{"formula": "gaseous Ta(GeH3)Cl4⁻", "case": "doublet, anion of: tetrachloro(germyl)tantalum", "xc": "ωB97X-D3(BJ)", "θ_max(Cl–Ta–Ge) [°]": 111}